Within G0W0 with spin-orbit coupling, ordered GaTe0.5S0.5 (P6_3mc) is found to have a calculated VBM–CBM gap of 1.45 eV.